crystal & system & method & remark & principal ¹¹⁵In hyperfine coupling constant of smallest magnitude [MHz] & ¹¹⁵In A-tensor principal component (middle in magnitude) [MHz] & principal ¹¹⁵In hyperfine coupling constant of largest magnitude [MHz] \\
\hline
bixbyite In$_2$O$_3$ & nearest-neighbor F$_{\mathrm{i}}$–F$_{\mathrm{i}}$ pair, charge -1, spin 1/2, about C1 symmetry, nucleus: In with 6 O at 2.11 to 2.24 Å, 4.64 Å from the atom with the most spin & HSE & the isotropic part lacks core polarization & -13.6 & -16.8 & -17.0 \\